[HSE06 on r2SCAN geometries] underdense amorphous InGaZnO4 of density 5.53 g/cm³, In atom (bonded to 5 O; to 4 O without the defect; 3.01 Å from the defect) at interstitial H (charge -1; as a hydroxyl; nearest metals Zn at 2.3 Å, Zn at 2.4 Å, Ga at 3.0 Å, In at 3.0 Å and Zn at 3.0 Å) (remark: such values missed their lab check, which had only other elements; a learned potential made the glass; metals trap two of the electrons, and in HSE06 such forms are almost never as stable as charge +1; includes a lasting rearrangement of the glass): ¹¹⁵In C_Q = 211 MHz
[HSE06 on r2SCAN geometries] amorphous multicomponent oxide with In, Ga and Zn cations in a mole ratio of 2:2:1, In atom (bonded to 6 O at 2.10 to 2.25 Å), quenched sample no. 8, free of defects (remark: such values missed their lab check, which had only other elements; a learned potential made the glass): ¹¹⁵In C_Q = 133 MHz
[HSE06 on r2SCAN geometries] amorphous multicomponent oxide with In, Ga and Zn cations in a mole ratio of 1:2:1, In atom (neighbours O at 2.07, 2.12, 2.21, 2.23, 2.24 and 2.40 Å; nearest metal Ga at 3.03 Å; 2.66 Å from the defect) at interstitial H (charge +1; as a hydroxyl; nearest metals In at 2.7 Å, Ga at 2.9 Å, In at 2.9 Å, Ga at 3.2 Å and Ga at 3.3 Å) (remark: such values missed their lab check, which had only other elements; a learned potential made the glass; includes a lasting rearrangement of the glass; the sign means little, as η is near 1): ¹¹⁵In C_Q = 180 MHz, quadrupolar asymmetry parameter ηQ = 0.90
[LAK on r2SCAN geometries] amorphous multicomponent oxide with In, Ga and Zn cations in a mole ratio of 4:2:3, In atom (bonded to 5 O; 3.75 Å from the defect) at an O vacancy (charge +2; the missing O was bonded to 2 In, 1 Ga and 1 Zn; nearest metals Zn at 1.8 Å, Ga at 2.5 Å, In at 2.6 Å, In at 2.7 Å and Zn at 3.5 Å) (remark: such values missed their lab check, which had only other elements; a learned potential made the glass; the structure isn't a minimum in HSE06): ¹¹⁵In C_Q = -144 MHz
[r2SCAN with semicore states] amorphous multicomponent oxide with In, Ga and Zn cations in a mole ratio of 2:1:1, In atom (bonded to 5 O at 2.06 to 2.47 Å), quenched sample no. 1, free of defects (remark: such values missed their lab check, which had only other elements; a learned potential made the glass): ¹¹⁵In C_Q = 318 MHz
[r2SCAN] amorphous In2O3, In atom (bonded to 6 O; 3.26 Å from the defect) at interstitial H (charge -1; as H on metal; nearest metals In at 1.8 Å, In at 2.0 Å, In at 2.5 Å, In at 3.3 Å and In at 3.7 Å) (remark: such values missed their lab check, which had only other elements; a learned potential made the glass; usually not the lowest form at this charge): ¹¹⁵In C_Q = -236 MHz, quadrupolar asymmetry parameter ηQ = 0.88
[r2SCAN] amorphous multicomponent oxide with In, Ga and Zn cations in a mole ratio of 3:1:2, In atom (bonded to 5 O; 2.69 Å from the defect) at interstitial H (charge +1; as a hydroxyl; nearest metals In at 2.6 Å, In at 2.7 Å, In at 2.7 Å, Zn at 2.9 Å and Ga at 3.0 Å) (remark: such values missed their lab check, which had only other elements; a learned potential made the glass; the structure isn't a minimum in HSE06): ¹¹⁵In C_Q = 204 MHz, quadrupolar asymmetry parameter ηQ = 0.59
[r2SCAN with semicore states] amorphous multicomponent oxide with In, Ga and Zn cations in a mole ratio of 3:2:1, In atom (bonded to 6 O at 2.06 to 2.41 Å) (the higher in coupling of 2 such), quenched sample no. 2, free of defects (remark: such values missed their lab check, which had only other elements; a learned potential made the glass): ¹¹⁵In C_Q = 289 MHz
[LAK on r2SCAN geometries] indium zinc oxide (amorphous, 1 In per 3 Zn), In atom (bonded to 4 O and 1 H; to 5 O without the defect; 1.87 Å from the defect) at an O vacancy holding one H (charge +1; as H on metal; the missing O was bonded to 2 In and 2 Zn; nearest metals Zn at 1.8 Å, In at 2.2 Å, In at 2.4 Å, Zn at 2.6 Å and Zn at 3.0 Å) (remark: such values missed their lab check, which had only other elements; a learned potential made the glass): ¹¹⁵In C_Q = 286 MHz
[LAK on r2SCAN geometries] indium zinc oxide (amorphous, 1 In per 1 Zn), In atom (bonded to 6 O; 2.76 Å from the defect) at interstitial H (charge -1; as H on metal; nearest metals Zn at 1.6 Å, In at 1.9 Å, Zn at 2.4 Å, Zn at 2.7 Å and In at 2.8 Å) (remark: such values missed their lab check, which had only other elements; a learned potential made the glass; usually not the lowest form at this charge): ¹¹⁵In C_Q = -205 MHz
[LAK on r2SCAN geometries] indium zinc oxide (amorphous, 1 In per 2 Zn), In atom (bonded to 5 O at 2.09 to 2.31 Å), quenched sample no. 1, free of defects (remark: such values missed their lab check, which had only other elements; a learned potential made the glass): ¹¹⁵In C_Q = -149 MHz
[LAK on r2SCAN geometries] indium zinc oxide (amorphous, 5 In per 1 Zn), In atom (bonded to 6 O at 2.12 to 2.26 Å), quenched sample no. 1, free of defects (remark: such values missed their lab check, which had only other elements; a learned potential made the glass): ¹¹⁵In C_Q = 147 MHz
[LAK on r2SCAN geometries] indium gallium oxide (amorphous, 2 In per 1 Ga), In atom (bonded to 5 O at 2.06 to 2.45 Å), quenched sample no. 1, free of defects (remark: such values missed their lab check, which had only other elements; a learned potential made the glass): ¹¹⁵In C_Q = 260 MHz
[r2SCAN] amorphous multicomponent oxide with In, Ga and Zn cations in a mole ratio of 2:3:1, In atom (bonded to 6 O; 3.37 Å from the defect) at interstitial H (charge +1; as a hydroxyl; nearest metals Ga at 2.4 Å, Ga at 2.7 Å, In at 2.7 Å, Zn at 2.8 Å and Ga at 2.9 Å) (remark: such values missed their lab check, which had only other elements; a learned potential made the glass): ¹¹⁵In C_Q = 108 MHz, quadrupolar asymmetry parameter ηQ = 0.62
[LAK on r2SCAN geometries] amorphous multicomponent oxide with In, Ga and Zn cations in a mole ratio of 4:1:1, In atom (bonded to 4 O and 1 H; to 5 O without the defect; 2.03 Å from the defect) at an O vacancy holding one H (charge +1; as H on metal; the missing O was bonded to 4 In; nearest metals In at 2.0 Å, In at 2.1 Å, In at 2.2 Å, In at 2.8 Å and In at 3.7 Å) (remark: such values missed their lab check, which had only other elements; a learned potential made the glass): ¹¹⁵In C_Q = 295 MHz
[r2SCAN with semicore states] amorphous multicomponent oxide with In, Ga and Zn cations in a mole ratio of 5:1:6, In atom (bonded to 5 O at 2.06 to 2.22 Å), quenched sample no. 3, free of defects (remark: such values missed their lab check, which had only other elements; a learned potential made the glass): ¹¹⁵In C_Q = 140 MHz
[r2SCAN] amorphous multicomponent oxide with In, Ga and Zn cations in a mole ratio of 3:1:1, In atom (bonded to 6 O; 3.61 Å from the defect) at interstitial H (charge -1; as H on metal; nearest metals Zn at 1.7 Å, In at 1.9 Å, Zn at 2.3 Å, In at 2.7 Å and In at 3.3 Å) (remark: such values missed their lab check, which had only other elements; a learned potential made the glass; usually not the lowest form at this charge; includes a lasting rearrangement of the glass): ¹¹⁵In C_Q = 113 MHz, quadrupolar asymmetry parameter ηQ = 0.28
[LAK on r2SCAN geometries] amorphous multicomponent oxide with In, Ga and Zn cations in a mole ratio of 10:1:1, In atom (bonded to 5 O; 3.65 Å from the defect) at an O vacancy holding one H (charge +1; as H on metal; the missing O was bonded to 3 In; nearest metals In at 2.0 Å, In at 2.3 Å, In at 2.4 Å, In at 3.1 Å and In at 3.6 Å) (remark: such values missed their lab check, which had only other elements; a learned potential made the glass): ¹¹⁵In C_Q = -127 MHz
[r2SCAN with semicore states] amorphous multicomponent oxide with In, Ga and Zn cations in a mole ratio of 2:1:3, In atom (bonded to 5 O at 2.05 to 2.21 Å), quenched sample no. 1, free of defects (remark: such values missed their lab check, which had only other elements; a learned potential made the glass; the sign means little, as η is near 1): ¹¹⁵In C_Q = 312 MHz
[r2SCAN] indium gallium oxide (amorphous, 1 In per 1 Ga), In atom (bonded to 6 O; 3.43 Å from the defect) at interstitial H (charge -1; as H on metal; nearest metals Ga at 1.7 Å, In at 2.0 Å, Ga at 3.3 Å, In at 3.3 Å and In at 3.4 Å) (remark: such values missed their lab check, which had only other elements; a learned potential made the glass; usually not the lowest form at this charge): ¹¹⁵In C_Q = -312 MHz, quadrupolar asymmetry parameter ηQ = 0.75
[r2SCAN] amorphous multicomponent oxide with In, Ga and Zn cations in a mole ratio of 1:3:2, In atom (bonded to 5 O; 3.88 Å from the defect) at an O vacancy holding two H (charge +2; as one H on metal and a hydroxyl; the missing O was bonded to 2 In, 1 Ga and 1 Zn; nearest metals Ga at 1.7 Å, In at 2.2 Å, Zn at 2.6 Å, In at 2.7 Å and Ga at 3.7 Å) (remark: such values missed their lab check, which had only other elements; a learned potential made the glass): ¹¹⁵In C_Q = -254 MHz, quadrupolar asymmetry parameter ηQ = 0.35